## Mn₂CaTl₂Te₄ (space group C2/m)
r2SCAN results
mean distance d_avg of the 14 nearest atoms from the Tl site: 3.934 Å